Calculated properties

PdIn in P6/mmm, no. 191, neutral Pd self-interstitial (Pdᵢ), 36-site supercell | SOGGA | density of states within about 0.4 eV of the Fermi energy: 0.393 states/eV per atom
Ga3Al2P2As3 in C2, Cd substituting for Ga (next to 3 As and 1 P), 1 in 9 | HSE06 | energy of substitution: 1.8 eV
IrP₂ in P2₁/c, no. 14, Ru dopant on an Ir site (Ru_Ir), on 1 of 12 sublattice sites | r2SCAN+rVV10 | energy of substitution: 1.0 eV
Sr5Ca3Si4 in Pm, neutral Sr vacancy (site 1 of 5), 24-atom cell | TASK (remark: doubtful: differences from other cells or methods may come from unequal k-meshes, smearings or other settings) | maximum local spin moment: 0.194 Bohr magnetons
Pd₆Ga₆AlCd₂ in R3̄, no. 148 | r2SCAN | mixing enthalpy with respect to P3̄m1 Pd₂Ga₂Al and P3̄m1 Pd₂Ga₂Cd: -2.325 meV atom⁻¹
ordered RuCl₂.₅I₀.₅ in Amm2, no. 38 | rVV10 | density of states within about 0.4 eV of the Fermi energy: 0.736 states/eV per atom
Sn3GeSe4 in P2/c | MACE-MPA-0 (machine-learned potential) | formation energy from the elements: -0.4 eV atom⁻¹
Mg3La in P63/mmc | r2SCAN | density of states within about 0.2 eV of the Fermi energy: 0.883 states/eV per atom
ZnCP2 in I-42d | HSE06 | theoretical electronic band gap: 1.6 eV
RhNi3 in P63/mmc, (0001) surface, 8.2 Å film | PBEsol | magnetic moment: 0.8 Bohr magnetons per atom
Al3AsSb2 in I-4m2, (100) surface, 6.4 Å film | HSE06 | theoretical electronic band gap: 0.5 eV
CrSCl in Pmmn, no. 59, freestanding sheet, 1L | HSE06 | ionisation energy: 7.5 eV
Li₄Ba₂Cd₄Si₃Ge in Cm, no. 8 | PET-OMat-S (machine-learned potential) | volume per atom: 23 A^3/atom
Sr₂CuCrO₃S in P4/nmm, no. 129, (100) slab, 3.9 Å thick layer | r2SCAN | conduction band minimum below the vacuum level: 1.3 eV
In₂Ga₃Al₃Sb₈ in P1, no. 1, neutral Ga-on-In antisite defect (Ga_In) (site 1 of 2), pure-element reservoirs, 32-atom supercell | optB88-vdW (remark: doubtful: it includes the strain energy of another functional's geometry) | E_f: -0.2 eV
IrNi₃Ge₂ in Pmc2₁, no. 26, neutral Ge monovacancy (V_Ge) (next to 4 Ir and 5 Ni), 24-site supercell | HSE06 | density of states within about 0.4 eV of the Fermi energy: 0.399 states/eV per atom
SrPdMnGe₂ in I4̄m2, no. 119 | r2SCAN (remark: doubtful: it includes the strain energy of another functional's geometry) | formation energy from the elements: -0.6 eV atom⁻¹
In₃GaAsSb₃ in R3m, no. 160, (112̄0) slab, 4.5 Å thick layer | PBEsol | γ_surf: 0.4 J/m²
Ca₄Ga₂Al in R3̄m, no. 166, neutral Ca monovacancy (V_Ca) (11-fold site), 28-site supercell | r2SCAN | density of states within about 0.4 eV of the Fermi energy: 0.634 states/eV per atom
TaNiAl₂, thin film exposing the (110) face, film thickness ~8 Å, plane indexed on the ordered lattice | PBEsol | lattice constant a: 4.013 Å | lattice parameter b: 6.945 Å | average distance from each atom to its closest neighbor: 2.503 Å | vertical distance between the top and bottom atoms: 6.162 Å
BeO in P6₃/m, no. 176, neutral He interstitial (Heᵢ), 36-atom supercell, Be-rich conditions | PBEsol+D3(BJ) (remark: doubtful: it includes the strain energy of another functional's geometry) | E_f: 0.3 eV
monoclinic LaTaO₄, (001) slab, 3.8 Å thick layer | r2SCAN+rVV10 (remark: doubtful: it includes the strain energy of another functional's geometry) | γ_surf: 1.0 J/m²
AgCu₉ in Pmmm, no. 47, (110) slab, 6.3 Å thick layer | PBEsol | γ_surf: 1.5 J/m²
Mg2Cd2S3Se in Cmmm, neutral S vacancy (next to 2 Cd and 4 Mg), 32-atom cell, from the pure elements | r2SCAN+D4 | E_f: 4.0 eV
Magnéli phase Ti₈O₁₅ | LDA | density of states within about 0.4 eV of the Fermi energy: 0.514 states/eV per atom | maximum local spin moment: 0.002 Bohr magnetons
KLiRhF₆ in P312, no. 149 | PBEsol (remark: without LO-TO splitting) | ω_max(Γ): 595 1/cm
Ti₃GeC in Cmcm, no. 63, (110) slab, 9.1 Å thick layer | HSE06 | workfunction: 3.5 eV
Pd₈AuSn₂ in Immm, no. 71, (001) slab, 12.0 Å thick layer | r2SCAN+rVV10 | γ_surf: 1.8 J/m²
Ba5Bi2O2 in P4/mmm, neutral Bi vacancy (8-fold site), 36-atom cell, from the pure elements | r2SCAN+rVV10 (remark: doubtful: it includes the strain energy of another functional's geometry) | E_f: 3.6 eV
BaAg₃In in I4mm, no. 107 | r2SCAN | formation energy from the elements: -0.2 eV atom⁻¹
BiSb₃Se₄Te₂ in Cm, no. 8 | rVV10 | theoretical smallest valence-to-conduction band gap at the same k-point: 0.229 eV
BaScAsO₅ in C2/c, no. 15, neutral Ba self-interstitial (Baᵢ), pure-element reservoirs, 32-atom supercell | vdW-DF2 (remark: doubtful: it includes the strain energy of another functional's geometry) | E_f: 1.4 eV